Simulation summary

At the HSE06 level, CrMoPt<sub>6</sub> (space group #187) (remark: doubtful) shows a formation energy per atom of -0.3 eV/atom. According to HSE06, ZrTaTi6 (space group Amm2) has a calculated bandgap of 0.0 eV. At the r2SCAN level, Li<sub>2</sub>MnCl<sub>4</sub> (space group #82) (moments aligned in the same direction) shows a cell volume per atom of 24 A^3/atom. According to PBEsol, V<sub>2</sub>W<sub>2</sub>Mo<sub>3</sub> (space group #12) (-2.25% biaxial (001) strain at constant perpendicular cell length) has a DOS within ~0.2 eV of E<sub>F</sub> of 0.488 states/eV per atom, an E<sub>strain</sub> of 31.57 meV atom⁻¹ and a mean in-plane stress (negative in compression) of -15.89 GPa. At the PET-OMat-S (machine-learned potential) level, Hf3Ni (space group I4/mmm) (remark: without LO-TO splitting) shows a highest phonon wavenumber at q = 0 (without LO–TO splitting) of 166 1/cm. At the SevenNet-0 (machine-learned potential) level, MgRhF<sub>6</sub> (space group #143) shows a formation energy per atom of -2.2 eV/atom. According to r2SCAN+SOC, SrAu<sub>4</sub>Bi<sub>4</sub> (space group #87) has a DOS within ~0.2 eV of E<sub>F</sub> of 0.292 states/eV per atom. According to PET-OMat-S (machine-learned potential), Ag2Te2S (space group C2/m) (-1.5% uniaxial strain along [010]) has a cell volume per atom of 28 A^3/atom. According to v2-sregTM, LiO2 (space group P42/mnm) has a DOS within ~0.2 eV of E<sub>F</sub> of 0.899 states/eV per atom. According to HSE06, Nb<sub>4</sub>CrOsB<sub>4</sub> (space group #83) has a K<sub>0</sub> of 300 GPa. At the PBEsol level, PtPd<sub>3</sub>Ni<sub>2</sub>Si<sub>3</sub> (space group #38) (+1.5% biaxial (001) strain at constant perpendicular cell length) shows a DOS within ~0.2 eV of E<sub>F</sub> of 0.250 states/eV per atom, an E<sub>strain</sub> of 7.134 meV atom⁻¹ and a mean in-plane stress (negative in compression) of 6.176 GPa. According to r2SCAN, VIr2 (space group Cmcm) has a cell volume per atom of 14 A^3/atom. At the PET-OMat-S (machine-learned potential) level, AgLiCdSiSe<sub>4</sub> (space group #82) shows a formation energy per atom of -0.6 eV/atom. At the r2SCAN level, BaSr<sub>2</sub>Ag<sub>3</sub>O<sub>6</sub> (space group #12) shows a cell volume per atom of 15 A^3/atom. According to r2SCAN, sodium orthoantimonate (Na<sub>3</sub>SbO<sub>4</sub>) (space group #217) has a calculated lowest direct bandgap of 3.091 eV. At the PBEsol level, MnCoSn<sub>2</sub> (space group #191) (moments aligned in the same direction) shows a unit-cell parameter a of 5.269 Å, a lattice constant c of 8.553 Å, a calculated density of 8.512 g/cm³ and a ⟨d<sub>NN</sub>⟩ of 2.599 Å. At the SG4 level, NiCdC<sub>6</sub>N<sub>6</sub> (space group #225) shows a cell volume per atom of 22 A^3/atom. At the PET-OMat-S (machine-learned potential) level, ordered MoPtSe<sub>2.5</sub>Te<sub>1.5</sub> (space group #6) (remark: doubtful: it includes the strain energy of another functional's geometry) shows a formation energy per atom of -0.2 eV/atom. According to PBEsol, ordered CuGa<sub>2</sub>S<sub>3</sub>I<sub>0.5</sub>Br<sub>0.5</sub> (space group #1) has a calculated bandgap of 0.8 eV. According to LDA, W<sub>2</sub>S (space group #12) (lattice fixed to that of W<sub>2</sub>Se) has a DOS within ~0.4 eV of E<sub>F</sub> of 0.609 states/eV per atom. At the PBEsol level, V<sub>5</sub>Al<sub>2</sub>C<sub>3</sub> (space group #166) (remark: without LO-TO splitting) shows a highest phonon wavenumber at q = 0 (without LO–TO splitting) of 720 1/cm. According to r2SCAN, a sheet of WMoS3Se (+2% uniaxial strain in its plane, at right angles to a shortest lattice vector, other dimensions held) has a softest optical mode frequency at q = 0 (negative if unstable) of 123.9 1/cm. According to mBEEF, CaAg2C2O6 (space group P-3) (remark: doubtful: it includes the strain energy of another functional's geometry) has a formation energy per atom of -1.6 eV/atom. According to PBEsol, Na<sub>2</sub>MgH<sub>4</sub> (space group #139) has an elastic stiffness coefficient c<sub>44</sub> of 25.21 GPa and an isotropic aggregate V<sub>P</sub> of 6.611 km s⁻¹. According to PBEsol, Si<sub>3</sub>Ge<sub>6</sub>C (space group #160) (under uniaxial strain of -2% in the [0001] direction) has a DOS within ~0.2 eV of E<sub>F</sub> of 0.076 states/eV per atom, an E<sub>strain</sub> of 4.526 meV atom⁻¹ and an applied uniaxial stress (σ > 0 for tension) of -3.614 GPa. At the PBEsol level, Ca<sub>3</sub>In<sub>3</sub>Sn<sub>2</sub>VO<sub>14</sub> (space group #150) (remark: doubtful) shows an imaginary part of the refractive index at 589 nm of 0.381. According to rev-vdW-DF2, LaClAt2 (space group R3m) (+3% biaxial strain in the (0001) plane) has a calculated bandgap of 1.6 eV. According to PBEsol, Nb<sub>4</sub>MoSi<sub>3</sub>C<sub>8</sub> (space group #156) (biaxially strained by -1.6% in the (0001) plane) has a calculated bandgap of 0.0 eV. At the HSE06+D3 level, SnGeSSe3 (space group P3m1) (+2.4% biaxial strain in the (0001) plane) shows a unit-cell parameter a of 3.742 Å, a lattice constant c of 24.48 Å, a calculated density of 5.149 g/cm³, a ⟨d<sub>NN</sub>⟩ of 2.606 Å, a minimum first-shell coordination distance d<sub>min</sub> of S of 2.514 Å and a maximum distance from S to its first-shell neighbors of 2.589 Å. At the EAM (force field) level, Pt<sub>2</sub>NiAg<sub>3</sub> (space group #12) shows a cell volume per atom of 15 A^3/atom. According to PET-OMAD-S (machine-learned potential), In<sub>4</sub>Al<sub>3</sub>As<sub>4</sub>P<sub>3</sub> (space group #160) has a formation energy per atom of -0.3 eV/atom. According to M05-2X, Rb<sub>2</sub>MgIBr<sub>3</sub> (space group #71) has a calculated bandgap of 7.0 eV.